Computed values

With optB86b-vdW, we obtain for hexavanadium tridecaoxide [C2/m, monoclinic] a spin magnetic moment of V of 0.70 μB and a spin magnetic moment of O of 0.11 μB.